DFT results

Calculations on a Zn-for-Si substitution in 4H-SiC (4H phase, Si h-site, charge q = 0, 2 unpaired spins, defect density 1e20 cm⁻³, 300 K, BTE-RTA) with PBEsol (partly with r2SCAN force constants) + T-matrix and Boltzmann transport (remark: the same calculation in r2SCAN missed its lab check; leaves out scattering by the defect's spin or reorientation; rough, as its electronic state depends on the k-points; sensitive to a small gap between the defect's levels) yield a ν at 50% cumulative κ_L of 2.5 THz and a phonon MFP at 50% thermal conductivity accumulation of 1500 nm.
With r2SCAN + T-matrix and Boltzmann transport, we obtain for a substitutional Co atom in cubic diamond (C) (charge state +1, free-carrier scattering neglected, defect concentration 1 × 10²⁰ cm⁻³, T = 300 K, RTA) (remark: this method missed its lab check on dopants that give free carriers) a ν at 50% cumulative κ_L of 9.3 THz and a phonon MFP at 50% thermal conductivity accumulation of 260 nm.
Calculations on a B-for-Ga substitution in beta-Ga₂O₃ (tetrahedral Ga site, neutral, B relaxed off the site, 1e20 defects/cm³, 300 K, relaxation-time approximation) with HSE06 (partly with r2SCAN force constants) + T-matrix and Boltzmann transport (remark: the same calculation in r2SCAN missed its lab check) yield a ν at 50% cumulative κ_L of 2.1 THz and a phonon MFP at 50% thermal conductivity accumulation of 72 nm.
With PBEsol (partly with r2SCAN force constants) + T-matrix and Boltzmann transport, we obtain for interstitial O in AlN (charge state -2, free-carrier scattering neglected, defect concentration 1 × 10²⁰ cm⁻³, T = 300 K, RTA) (remark: the same calculation in r2SCAN missed its lab check on dopants that give free carriers; the defect's scattering is probably a little low) a ν at 50% cumulative κ_L of 3.7 THz and a phonon MFP at 50% thermal conductivity accumulation of 83 nm.
Calculations on interstitial P in alpha-Al2O3 (space group R-3c) (charge +3, no free-carrier scattering, 1e20 defects/cm³, 300 K, relaxation-time approximation) with HSE06 (partly with r2SCAN force constants) + T-matrix and Boltzmann transport (remark: the same calculation in r2SCAN missed its lab check on dopants that give free carriers; the defect's scattering is probably a little low) yield a ν at 50% cumulative κ_L of 3.7 THz and a phonon MFP at 50% thermal conductivity accumulation of 73 nm.
With PBEsol (partly with r2SCAN force constants) + T-matrix and Boltzmann transport, we obtain for V on Ga's site in zinc-blende GaP (space group F-43m) (neutral, 2 unpaired electrons, 1e20 defects/cm³, 300 K, relaxation-time approximation) (remark: the same calculation in r2SCAN missed its lab check; leaves out scattering by the defect's spin or reorientation; from a small supercell, whose images affect the defect strongly) a ν at 50% cumulative κ_L of 1.8 THz and a phonon MFP at 50% thermal conductivity accumulation of 550 nm.